Simulation summary

* hafnium titanium germanide (HfTi2Ge) (Cmcm): r2SCAN density 8.16 g/cm³, energy above competing phases -1 meV/atom, cohesive energy 5.48 eV/atom, states at Fermi level 0.69 per eV per atom